Crystal	Space group	Case	Functional	Remark	Result
elementary step CH3NH2* + * → CH2NH2* + H* on Mo(110)	-	-	harmonic transition-state theory on optB88-vdW//rev-vdW-DF2	the same calculation in rev-vdW-DF2 missed its lab check on barriers	log10 of the forward rate constant in s⁻¹ (200 °C) 5.4; log10 of the forward rate constant in s⁻¹ (300 °C) 6.5; log10 of the forward rate constant in s⁻¹ (400 °C) 7.4; log10 of the backward rate constant in s⁻¹ (300 °C, per site at unit coverages) 2.1; log10 of the reaction probability per collision from the gas (300 °C) 0.0
clean (0001) facet of Co	-	reaction Ru(EtCp)(NC4H4) → Ru(EtCp)* + NC4H4* (Ru(EtCp)(NC4H4) = (ethylcyclopentadienyl)(pyrrolyl)ruthenium), 0.84 nm² supercell	r²SCAN+rVV10	this method missed its lab check on barriers; crowded by its periodic images; from a constrained structure, not a true saddle; the adsorbed molecule has a nearly broken bond	activation barrier (from the adsorbed state) 0.81 eV
amorphous InGaZnO4	-	O atom (neighbours Zn at 1.84 Å (which has 3 O), Zn at 1.97 Å (5 O), In at 2.08 Å (5 O); 2.98 Å from the defect) at an O vacancy holding one H (charge +1; as H on metal; the missing O was bonded to 2 In, 1 Ga and 1 Zn; nearest metals Ga at 1.7 Å, In at 2.4 Å, Zn at 2.6 Å, In at 2.8 Å and Zn at 3.2 Å)	r²SCAN ΔSCF	not checked against measurements; a learned potential made the glass; without the cell's charged background, about 0.2 eV higher per unit of positive charge	core-level O 1s binding-energy shift (relative to its element's mean in the defect-free film) -0.36 eV
iron–bismuth neutral-atom pair in isolation	-	for the lowest-energy unrestricted determinant found	scalar-relativistic ωB97M-V	unlike r2SCAN's	net number of unpaired spins (2.4 Å apart) 1
aqueous-phase complexation reaction TaO(OH)3(H2O)2 + C6H8O7 ⇌ Ta(C6H6O7)(OH)3(H2O) + 2 H2O	-	ligand, in any protonation state: citrate	ωB97M-V/SMD//B3LYP-D4 with no outer waters	not checked against measurements, and ωB97M-V/SMD's mean absolute error on binding constants is 8.1 log units	log10 of the equilibrium constant at 25 °C 12.5; standard Gibbs energy of reaction at 25 °C -71.4 kJ/mol
rutile SnO2	P42/mnm	iridium dopant on a tin site	r²SCAN with HSE06 band edges	-	lowest stable charge 0.00 e
(100)-(2×1) Si0.5Ge0.5 with one F on each dimer atom	-	etch step (*Ge)2SiF2 → the surface without it + SiF2(g) (SiF2 leaving; once the site has reacted with 1 F2), initial bond lengths at one Si site: Si–F 1.58 and 1.59 Å, Si–Ge 2.37 and 2.37 Å, cell area 1.22 nm²	rev-vdW-DF2//r²SCAN+rVV10	r2SCAN+rVV10 missed its lab check on desorption; one random arrangement of the alloy	reaction energy (to the separated products) 2.04 eV
an isolated pair of neutral As and Pb atoms	-	lowest electronic state found, relative to the separate atoms	scalar-relativistic ωB97M-V	not checked against measurements	interaction energy (0.8 Å apart) 604.7 eV; interaction energy (0.9 Å apart) 371.3 eV; interaction energy (1 Å apart) 230.1 eV
Mg-Ti co-doped wurtzite AlN with 16.7% Mg and 16.7% Ti on the cation sites	-	fully relaxed Al32Mg8Ti8N48 supercell, one special quasi-random structure	DFT (r2SCAN)	the same calculation in r2SCAN+rVV10 missed its lab check	optical permittivity perpendicular to c 4.93; optical permittivity along c 5.23
gas-phase reaction GeMe3(OEt) → GeMe3 + OEt	-	-	a collision-limit estimate on CCSD(T)//PBE0-D3(BJ)	not checked against measurements	log10 of an upper bound on the high-pressure rate constant in s⁻¹ (200 °C) -24.7; log10 of an upper bound on the high-pressure rate constant in s⁻¹ (300 °C) -16.9; log10 of an upper bound on the high-pressure rate constant in s⁻¹ (400 °C) -11.5
Rh(cyclo-C(CH2)CHCHCHCH)* → Rh* + cyclo-C(CH2)CHCHCHCH* on Rh(111)	-	-	optB88-vdW//rev-vdW-DF2	this method puts whole depositions too far uphill	reaction energy (each species adsorbed separately) -0.03 eV
the aqueous cleavage of the Ga-O bond of Ga(OH)2(H2O)-OZn(OH)(H2O)2 (a cluster model of an oxide of In, Ga, Zn or Sn, such as IGZO or ITO) by HF with H3O⁺	-	3 further explicit waters, etchant at 1 mol/L, its parts already together, a path on which the metal first binds the new group	r²SCAN-D4/SMD//B3LYP-D4	this method missed its lab check; includes the metal's uptake of water; the metal may hold too few waters; forms with a further bridge, which can be much lower, were left out	Gibbs energy of the reactant complex relative to the separated reactants (25 °C) -70.9 kJ/mol; Gibbs energy of the first transition state relative to the separated reactants (Ga-F forms, 25 °C) -40.7 kJ/mol; Gibbs energy of the intermediate relative to the separated reactants (with the bond whole and a new group other than water on the metal, 25 °C) -94.0 kJ/mol; Gibbs energy of the second transition state relative to the separated reactants (Ga-O breaks and H transfer, 25 °C) -35.3 kJ/mol; Gibbs energy of the product complex relative to the separated reactants (25 °C) -79.2 kJ/mol